Computed values

[r²SCAN+U] NiO6SbSn (C2/c, no. 15): average on-site force constant of Ni = 148 N/m, average on-site force constant of Sn = 392 N/m, average on-site force constant of Sb = 517 N/m, average on-site force constant of O = 215 N/m
[r2SCAN] B6Ba7O18Pd (R-3, no. 148): cv at 298 K = 0.390 J/g·K
[r2SCAN] ThRuSi3 (I4mm): TCR at 300 K = 0.39 % per K, specific electrical resistance at 77 K = 3.5 μΩ cm, electrical resistivity ρ at 300 K of a 8 nm wire oriented along the most favourable of the three axes = 38 μΩ cm, current-weighted MFP at 300 K = 7.7 nm, Drude relaxation time at 300 K = 13 fs, electronic contribution to the thermal conductivity at 300 K (Wiedemann–Franz law) = 26 W/m·K
[HSE06 + SOC] BBe2F2H4NO3 (R3, no. 146), mobile holes (h⁺): thermopower at 300 K for a doping level of 1e+18 cm⁻³ = 721 μV/K, thermopower at 300 K for a doping level of 1e+19 cm⁻³ = 523 μV/K, thermopower at 300 K for a doping level of 1e+20 cm⁻³ = 325 μV/K, thermopower at 300 K for a doping level of 1e+21 cm⁻³ = 134 μV/K
[r²SCAN+U+rVV10 and HSE06] Cl8Ga2Ni (C2/c, no. 15): clamped-ion dielectric permittivity ε(∞) = 2.97, ionic dielectric constant = 1.45, n = 1.72, n_max − n_min = 0.108, sub-gap reflectivity R = 0.070, electronic polarizability αe = 25.5 Å³ per formula unit
[r2SCAN] GeO6Te2 (P2_1/c, no. 14): Tr(ε∞)/3 = 3.70, orientationally averaged static dielectric constant ε(0) = 8.2, average polar optical phonon energy ħω_po = 62 meV, mean energy of the phonon modes ⟨Eph⟩ = 48 meV
[r2SCAN] Au3C6CoKN6 (P312, no. 149) (remark: without LO-TO splitting): top zone-centre optical mode = 2224 1/cm
[r²SCAN+rVV10] BaGeP2 (I-42d, no. 122), at 600 K: phononic part of the thermal conductivity for heat flow along the crystallographic a axis = 1.0 W/m·K, κph ∥ b = 1.0 W/m·K, lattice thermal conductivity along [001] = 0.63 W/m·K
[HSE06 + SOC] FeNb2PdSn2 (I-42d, no. 122): intrinsic S at 600 K = -114 μV/K, intrinsic S at 900 K = -86 μV/K
[HSE06 + SOC] As3Ge2Hg2P (C2, no. 5): ni(300 K) = 3.7e+17 cm^-3, ni(600 K) = 1.6e+18 cm^-3, ni(900 K) = 4e+18 cm^-3
[r2SCAN] bcc Ba: high-frequency edge of the phonon DOS = 74 1/cm, average phonon wavenumber = 50 1/cm, Debye temperature θD from the average phonon frequency = 96 K, largest phonon DOS gap = 0 1/cm, ZPE = 9.3 meV per atom, cv at 298 K = 0.181 J/g·K [experiment: Debye temperature = 110 K (bcc)]
[r²SCAN+rVV10] Er2MgSe4 (Fd-3m, no. 227), at 600 K: median free path of the heat carriers = 56 nm, median group velocity of heat-carrying phonons = 1.8 km/s, median heat-carrier lifetime = 20 ps